Computed values

compound & symmetry & theory & result \\
\hline
AsBeCs & #187 & vdW-DF3-opt1 & longitudinal wave velocity of the polycrystalline aggregate 4.106 km/s; polycrystalline transverse sound velocity 2.478 km/s; θ$_{D}$ from elastic constants 276.8 K \\
AlCo$_{3}$Ti$_{2}$ & #166 & RPA@r2SCAN & ΔH$_{f}$ -0.3 eV per atom \\